At the DD-RSH-CAM level, orthorhombic Cs2K2HfSe4 in C222, #21 shows a calculated band gap of 4.57 eV.

According to PET-OMAD-S (machine-learned potential), rhombohedral Cd3Mg2Te5 in R3m, #160 (biaxially strained by +0.8% in the (0001) plane) has a volume of 34.2 Å³ per atom.